Computed values

[GGA-PBEsol] monoclinic SnPtSe4 (P2/m), two-dimensional (2D) nanosheet, number of layers: 2: calculated band gap = 0.61 eV